DFT results

We ran r2SCAN+rVV10//rev-vdW-DF2 on the reaction Rh(acac)(CO)2* → Rh(CH3C(O)CHC(CH2)O)(CO)2* + H* on Rh(211) precovered with 5.6 CH3 per nm² (1.78 nm² cell, acac: acetylacetonate) (remark: the same calculation in rev-vdW-DF2 missed its lab check on clean surfaces' barriers; the slab's lower magnetic state isn't used; it binds differently on the clean surface) and found that its change in transition-state energy from the clean surface, with both energies relative to the gas is 1.77 eV.
We ran optB88-vdW//rev-vdW-DF2 on the reaction CH3OH* → CH3* + OH* on Ru(10-15) precovered with 1.2 chd per nm² (1.69 nm² cell, chd: 1,3-cyclohexadiene) (remark: the same calculation in rev-vdW-DF2 missed its lab check on clean surfaces' barriers; the clean surface was searched harder than the layer; the clean surface's cell may differ in width) and found that its change in transition-state energy from the clean surface, with both energies relative to the gas is 0.40 eV.
When the dissociation of adsorbed HCOOH to adsorbed HCOO and H on Ir(211) with 1.6 preadsorbed acetylacetonate ligands per nm² (1.82 nm² cell, acac: acetylacetonate) is calculated with r2SCAN+rVV10//rev-vdW-DF2 (remark: the same calculation in rev-vdW-DF2 missed its lab check on clean surfaces' barriers; the layer has a lower arrangement that the search missed; counts from the reactant's rearranged layer; the top may be too high, as its layer is in a higher form than the reactant's; the search may have missed a lower arrangement of the layer; the clean surface's cell may differ in width), the change in transition-state energy from the clean surface, with both energies relative to the gas is 0.20 eV.
We ran RPBE//rev-vdW-DF2 on the reaction MoCp(CO)2(NO)* → MoCp(CO)2* + NO* on Mo(321) precovered with 1.8 (Cp) per nm² (simulation cell of 1.67 nm² in the surface plane) (remark: the saddle has no imaginary mode on a rigid slab; the clean surface's value is doubtful) and found that its change in transition-state energy from the clean surface, with both energies relative to the gas is 1.64 eV.
We ran optB88-vdW//rev-vdW-DF2 on the reaction Co(iPr-amd)2* → Co(CH3CH(CH3)NC(CH2)NCH(CH3)CH3)(iPr-amd)* + H* on Si-terminated CoSi2(111) precovered with 16.1 Si per nm² (1.49 nm² cell, iPr-amd: N,N'-diisopropylacetamidinate) (remark: the same calculation in rev-vdW-DF2 missed its lab check on clean surfaces' barriers; the clean surface was searched harder than the layer; it binds differently on the clean surface) and found that its change in transition-state energy from the clean surface, with both energies relative to the gas is 1.22 eV.